First-principles data

| Crystal | Space group | Case | Functional | Remark | Substitutional energy [eV] |
|---|---|---|---|---|---|
| SnSi4C5 | R3m | Ga on the Si site (site 4 of 4), on 1 of 16 sublattice sites | GGA-PBEsol | doubtful | 1.9 |
| Si7Ge5N16 | P1 | Al on the Ge site (site 1 of 5), on 1 of 5 sublattice sites | GGA-PBEsol | - | -0.8 |
| Mo3B | Cmcm | C on the B site, on 1 of 6 sublattice sites | GGA-PBE | - | 1.0 |
| Sn2Si3C4Ge | P3m1 | P on the C site (next to 3 Si and 1 Sn), on 1 of 16 sublattice sites | GGA-PBEsol | doubtful: it includes the strain energy of another functional's geometry | -0.7 |